Calculated properties

CdZnS4 (P21/c) by TASK → theoretical TASK band gap indirectness (E$_{dir}$ − E$_g$) 0.23 eV